Computed values

r²SCAN+rVV10 run on α-cristobalite SiO2(101) slab with single (Q3) silanols at a coverage of 4.9 nm⁻², C atom (in C7H19HfN2O; bonded to 2 H, N and C; one of 2 alike) of the adsorbed product of the step O-Hf(NEtMe)3* + MeOH → O-Hf(NEtMe)2(OMe)* + HNEtMe (earlier: Hf(NEtMe)4 binds at O-H and loses NEtMe as HNEtMe), θ = 0.61 nm⁻² (remark: the product may have lower forms) finished: interatomic distance between bonded C and H atoms = 1.10 Å, interatomic distance between bonded C and N atoms = 1.46 Å, interatomic distance between bonded C atoms = 1.53 Å, height above the topmost non-hydrogen atom of the adsorbate-free surface = 2.1 Å